Simulation summary

V<sub>9</sub>InSn<sub>2</sub> (Cmcm, orthorhombic), (110) facet by DFT (PBEsol) => E<sub>vac</sub> − E<sub>F</sub> 4.47 eV
MnIr<sub>3</sub>Ga<sub>2</sub> (P-3m1, trigonal), (0001) facet by DFT (r2SCAN) => E<sub>vac</sub> − E<sub>F</sub> 4.74 eV
Ni<sub>2</sub>Pd<sub>3</sub> (R-3m, rhombohedral), (0001) facet by DFT (r2SCAN) => E<sub>vac</sub> − E<sub>F</sub> 4.64 eV
ScZrO<sub>3</sub> (R32, rhombohedral), (01-12) facet by DFT (r2SCAN) => E<sub>vac</sub> − E<sub>F</sub> 1.62 eV
Fe<sub>8</sub>Al (R-3, rhombohedral), (02-21) facet by DFT (r2SCAN) => E<sub>vac</sub> − E<sub>F</sub> 3.99 eV
MnFe3PtB4 (P42mc), (110) surface by DFT (r2SCAN) => E<sub>vac</sub> − E<sub>F</sub> 4.90 eV
Cr<sub>3</sub>Mn<sub>2</sub> (P-42<sub>1</sub>m, tetragonal), (001) facet by r²SCAN+rVV10 => E<sub>vac</sub> − E<sub>F</sub> 4.08 eV
Ba3Ti2S6 (I4/mmm), (001) surface by DFT (r2SCAN) => E<sub>vac</sub> − E<sub>F</sub> 2.83 eV
WTc<sub>4</sub> (I4/m, tetragonal), (231) facet by DFT (r2SCAN) => E<sub>vac</sub> − E<sub>F</sub> 4.58 eV
MnRhGe (P6<sub>3</sub>/mmc, hexagonal), (10-13) facet by DFT (r2SCAN) => E<sub>vac</sub> − E<sub>F</sub> 4.25 eV
Ti<sub>2</sub>P (Pnnm, orthorhombic), (100) facet by DFT (r2SCAN) => E<sub>vac</sub> − E<sub>F</sub> 4.44 eV
BaB<sub>6</sub> (Pm-3m, cubic), (111) facet by DFT (r2SCAN) => E<sub>vac</sub> − E<sub>F</sub> 3.83 eV [experiment: BaB6 (Pm-3m): work function 3.45 eV (Richardson constant 16 A/cm2K2)]
E-phase TiNiSi, (013) facet, nonmagnetic calculation by DFT (r2SCAN) => E<sub>vac</sub> − E<sub>F</sub> 4.41 eV
TaNb4Fe4P4 (I4/m), (100) surface by DFT (r2SCAN) => E<sub>vac</sub> − E<sub>F</sub> 4.23 eV
Y<sub>2</sub>PtAs<sub>2</sub> (P6<sub>3</sub>/mmc, hexagonal), (10-14) facet by DFT (r2SCAN) => E<sub>vac</sub> − E<sub>F</sub> 3.71 eV
AgSbTe (P2/c), (011) surface by r²SCAN+rVV10 => E<sub>vac</sub> − E<sub>F</sub> 4.74 eV
Ti<sub>6</sub>C (R-3, rhombohedral), (0001) facet by DFT (r2SCAN) => E<sub>vac</sub> − E<sub>F</sub> 4.49 eV
Mn<sub>3</sub>Pb (Cmcm, orthorhombic), (100) facet by DFT (r2SCAN) => E<sub>vac</sub> − E<sub>F</sub> 3.92 eV
KNaHgSn (P2<sub>1</sub>/m, monoclinic), (10-1) facet by r²SCAN+rVV10 => E<sub>vac</sub> − E<sub>F</sub> 2.29 eV
W<sub>3</sub>B (R-3c, rhombohedral), (10-14) facet by DFT (r2SCAN) => E<sub>vac</sub> − E<sub>F</sub> 4.33 eV
Cr<sub>3</sub>Th<sub>4</sub>N<sub>8</sub> (I4/mmm, tetragonal), (001) facet by DFT (PBEsol) => E<sub>vac</sub> − E<sub>F</sub> 2.53 eV
CuAu-type NiPt, (100) facet by DFT (r2SCAN) => E<sub>vac</sub> − E<sub>F</sub> 4.80 eV
CrB2C2 (Pnnm), (010) surface by DFT (r2SCAN) => E<sub>vac</sub> − E<sub>F</sub> 4.41 eV
ZrReN<sub>2</sub> (Pnma, orthorhombic), (010) facet by DFT (PBEsol) => E<sub>vac</sub> − E<sub>F</sub> 3.71 eV
Cu2OsRe3S8 (I-42m), (100) surface by DFT (r2SCAN) => E<sub>vac</sub> − E<sub>F</sub> 4.86 eV
C14 Laves phase NbFe<sub>2</sub>, (10-10) facet by DFT (r2SCAN) => E<sub>vac</sub> − E<sub>F</sub> 4.20 eV
Co<sub>4</sub>IrGa<sub>8</sub> (P4/mmm, tetragonal), (111) facet by DFT (r2SCAN) => E<sub>vac</sub> − E<sub>F</sub> 4.45 eV
V<sub>8</sub>GaC<sub>4</sub> (C2/m, monoclinic), (40-1) facet by DFT (r2SCAN) => E<sub>vac</sub> − E<sub>F</sub> 3.98 eV
VCrCo<sub>2</sub>Si<sub>2</sub> (P2<sub>1</sub>/m, monoclinic), (20-1) facet by DFT (PBEsol) => E<sub>vac</sub> − E<sub>F</sub> 4.58 eV
CsMnAs (P4/nmm, tetragonal), (001) facet by r²SCAN+rVV10 => E<sub>vac</sub> − E<sub>F</sub> 1.56 eV
NiTh4N4 (P4/nmm), (112) surface, no spin by DFT (r2SCAN) => E<sub>vac</sub> − E<sub>F</sub> 2.28 eV
VRu<sub>3</sub>Si<sub>2</sub> (P-3m1, trigonal), (11-20) facet by DFT (r2SCAN) => E<sub>vac</sub> − E<sub>F</sub> 4.74 eV